Simulation summary

With SOGGA, we obtain for Sc2Ni2Zn (space group Immm, no. 71) (at p = 2 GPa) a density of states within about 0.2 eV of the Fermi level of 0.622 states/eV per atom. Calculations on CsHgScCl6 (space group P312, no. 149) with r2SCAN yield a bulk modulus of 16 GPa. With HSE06+D3(BJ), we obtain for SeS2 (space group P-3m1, no. 164) a computed smallest direct gap of 1.441 eV. Calculations on CuAg3C4N4S4 (space group P1, no. 1) with PBEsol yield a volume of 16.9 Å³ per atom. Calculations on Co4Ni (space group Immm) (-1.6% biaxial strain in the (100) plane) with PBEsol+DMFT yield a computed band gap of 0.00 eV. Calculations on Ni3Co4Al (space group P4/mmm, no. 123) with MACE-MPA-0 (machine-learned potential) yield a bulk modulus of 190 GPa. With PBEsol, we obtain for Ba3SeO6 (space group R-3) a shear modulus (Hill average) of 24.60 GPa, a Young's modulus (Hill average) of 68.51 GPa, an elastic constant C11 of 144.0 GPa, an elastic constant C12 of 88.02 GPa and an elastic constant C13 of 85.71 GPa. With r2SCAN, we obtain for Cd5MgSe4Te2 (space group P3m1, no. 156) (-0.8% [11-20] uniaxial strain) an energy relative to the unstrained cell of 0.305 meV/atom and a uniaxial stress, positive in tension of -0.335 GPa. Calculations on BaSrZrS4 (space group I4mm, no. 107) with SevenNet-l3i5 (machine-learned potential) (remark: without LO-TO splitting) yield a highest zone-center phonon of 348 cm⁻¹. Calculations on NaBiTa2O6 (space group Fm-3m, no. 225) with WC yield a density of states within about 0.2 eV of the Fermi level of 0.350 states/eV per atom. Calculations on ScTi2Cr3 (space group P4/mmm, no. 123) (biaxial ε∥ = +1.2%, (001) plane) with PBEsol (remark: doubtful) yield a lattice constant a of 3.125 Å, a lattice constant c of 9.342 Å, a density of 5.399 g/cm³, a mean distance to the nearest neighbour of 2.671 Å, a shortest distance from Cr to its first shell of neighbours of 2.623 Å and a longest distance from Cr to its first shell of neighbours of 3.125 Å. Calculations on MgMn3SeTe3 (space group Amm2, no. 38) with GAM (remark: not the ground state; doubtful: it includes the strain energy of another functional's geometry) yield a formation energy of -0.41 eV per atom. With HSE06, we obtain for CaZn2S3 (space group C2/m, no. 12) a volume of 18.6 Å³ per atom. Calculations on NaAuSe (space group Cmcm) with PBEsol (remark: doubtful: it relaxed to a cell whose proportions differ from the given one's by over 8%) yield a formation energy of -0.55 eV per atom. With r2SCAN, we obtain for LiAgC2 (space group P-6m2, no. 187) (biaxial ε∥ = -1.5%, (0001) plane) an electron effective mass of 0.32 electron masses. Calculations on Ca3Ga3Si2SbO14 (space group P321, no. 150) (biaxially strained by +3% in the (0001) plane, cell otherwise fixed) with r2SCAN (remark: doubtful) yield a hole mass (harmonic mean over directions) of 3.742 m_e.